Computed values

Task: estimate the DD-RSH-CAM result for Al₃InSbAs₃ [P3m1] (+1.5% equibiaxial strain in (101̄0)).
Answer: calculated smallest direct gap 1.046 eV

Task: estimate the DFT-LDA result for Tl₂NaKSi₂ [P4mm] (remark: doubtful).
Answer: density of states within about 0.2 eV of the Fermi level 0.244 states/eV per atom

Q: What does SCAN give for Al₄GaP₅ [I4̄]?
A: The calculated band gap is 1.91 eV.

Task: estimate the AM05 result for PbSbO₂I [P2₁/m].
Answer: hole mass (harmonic mean over directions) 1.156 m_e

Q: What does GLLB-SC give for ScSbSe₃ [P2₁/m]?
A: The hole mass (harmonic mean over directions) is 0.469 m_e.

Task: estimate the r²SCAN+rVV10 result for Sn₃ZrTeSe₇ [Pm].
Answer: bulk modulus 29 GPa

Q: What does DFT (PBEsol) give for Zn₇Se₄S₂Te [Cm] (sheared by +3.6% between the [001] and [010] axes)?
A: The lowest optical phonon at the zone centre (negative if imaginary) is 38.73 cm⁻¹.

Task: estimate the DFT-LDA result for Zn₃CaSeTeS₂ [Pmm2].
Answer: volume 23.7 Å³ per atom

Task: estimate the PET-OMat-S (machine-learned potential) result for AgCoEr [Imma] (remark: without LO-TO splitting).
Answer: top optical phonon 249 cm⁻¹

Q: What does DFT-LDA give for InHg₂AgSe₄ [I4̄2m] (remark: doubtful: it includes the strain energy of another functional's geometry)?
A: The energy of formation is -0.27 eV per atom.

Q: What does rVV10 give for Mo₂WSTe₄Se [Cm]?
A: The hole mass (harmonic mean over directions) is 1.294 m_e, the shear modulus (Hill average) is 23.82 GPa, the Young's modulus (Hill average) is 59.54 GPa, the highest zone-centre vibration of the computed cell is 347.1 cm⁻¹, the energy of mixing from WMo2SSe5 and WMo2STe5 in the Cm structure is 6.863 meV/atom and the Poisson's ratio (Hill average) is 0.250.

Task: estimate the CAM-B3LYP result for PtRbO₆Cl [P312].
Answer: calculated smallest direct gap 6.818 eV